DFT results

Task: estimate the a mean-field microkinetic model on r2SCAN+rVV10//rev-vdW-DF2 (worse than guessing on published processes) result for thermal atomic layer deposition of Ru on Ru(0001) from Ru(dmbd)(CO)3 and HCHO, with the metal precursor dosed first (doses: 10 Pa for 2 s then 100 Pa for 10 s, with 5 s purges, dmbd: 2,3-dimethylbutadiene) (remark: this model missed its lab check; the model has no sink for the precursor's carbon, so any that stays limits growth; self-limited growth, with solid C favoured).
Answer: net Ru growth per cycle (400 °C) 0.21 atoms/nm²